* Sn4ZrGe5 (space group R3m, no. 160): r²SCAN ΔH_f 0.13 eV per atom
* MgGa5P4 (space group R3m): r2SCAN+rVV10 (remark: doubtful: it includes the strain energy of another functional's geometry) ΔH_f -0.28 eV per atom